[RPBE//rev-vdW-DF2] CHC(O)CHC(CH)O* → CHC(O)CC(CH)O* + H* on Ir(100) (remark: not checked against measurements): reaction energy with each species adsorbed separately = -0.75 eV
[rev-vdW-DF2] the reaction HCOOH* → CHOH* + O* on Ru(0001) precovered with 1.9 (Cp) per nm², 1.59 nm² cell (remark: not checked against measurements; an adsorbed state may be short-lived): reaction energy with each species adsorbed separately = -0.60 eV
[r²SCAN+rVV10//rev-vdW-DF2] CH3CHCHC* → CH2CHCHC* + H* on Rh(100) (remark: not checked against measurements): reaction energy with each species adsorbed separately = -0.30 eV
[rev-vdW-DF2 on r²SCAN+rVV10 geometries] phosphosilicate glass with one P to eight Si (modelled as Si32P4O74), reaction P-O + CH3OH → P-OCH3 + H-O of one molecule with one P-O bond, at one 1.59 Å bond picked for a low product, with the attacked P bonded to 4 O, and the leaving O to 2 P at an angle of 132° to the bond (remark: the same calculation in r2SCAN+rVV10 missed its lab check on reaction energies; the glass is a bond-switching model): reaction energy relative to the gas-phase molecule and the pristine glass (negative = exothermic) = -0.74 eV
[RPBE//r²SCAN+rVV10] chlorinated monoclinic HfO2(-111), with 9.2 Cl per nm², ligand transfer Cl* + HCOOH → HCOO* + HCl, which hands HCOO to a top Hf atom (originally bonded to 4 O and 3 Cl), 1.31 nm² cell (remark: not checked against measurements; a far lower form of the product probably exists; includes the strain of a crowded layer; the product has a lower form): net reaction energy including product desorption, relative to the separated reactants = 0.43 eV
[rev-vdW-DF2] decomposition of chemisorbed or physisorbed CH3CNCH to surface-bound CH2CNCH and H on Co/Si-terminated CoSi2(110) (remark: not checked against measurements): reaction energy with each species adsorbed separately = 0.28 eV
[r²SCAN+rVV10] SiN:H (Si-rich, amorphous, H content 13 at.%, model Si52N56H16), reaction Si-H + NH3 → Si-NH2 + H2 of one molecule with one Si-H bond, minimum from a search over such bonds (remark: this method missed its lab check on reaction energies; the glass is a bond-switching model): E(reacted glass) + E(gas-phase by-product) − E(pristine glass) − E(gas-phase reactant) = -0.86 eV
[HSE06-D3(BJ)//r²SCAN+rVV10 with a ωB97M-V cluster correction] Ge(111) with a monolayer of H (one on each outermost Ge atom), etch step (*Ge)SiF3 + HF(g) + H2O(g) → *GeH + H2O(g) + SiF4(g) (HF breaking the last Si-Ge back bond, with H2O as the proton's relay), 1.25 nm² surface cell (remark: not checked against measurements; other bonds change too): energy of the separated products relative to the separated reactants = -1.04 eV, final-state energy relative to the separated reactants (products still adsorbed) = -1.49 eV, energy to remove the two co-adsorbed product molecules to the gas phase = 0.45 eV